r²SCAN predicts that PtIrZr (space group Pnma, no. 62) has a density of 15.89 g/cm³, an energy above competing phases of 92 meV/atom, a cohesive energy of 7.09 eV/atom and a states at Fermi level of 0.52 per eV per atom.
vdW-DF3-opt2 predicts that KAs4O6Cl (space group Fmm2, no. 42) has a density of 2.96 g/cm³ and an energy above competing phases of 182 meV/atom.
r2SCAN+rVV10 predicts that PbCu2SiS4 (space group Pmn21) (no spin) has a density of 5.04 g/cm³ and a cohesive energy of 4.11 eV/atom. Measurements on PbCu2SiS4 (α, trigonal) find a density of 5.0664 g/cm³ (calculated from X-ray cell).
r2SCAN+rVV10 predicts that NaThPb4 (space group P4/mmm) has a density of 10.59 g/cm³, a cohesive energy of 3.62 eV/atom and a states at Fermi level of 0.558 per eV per atom.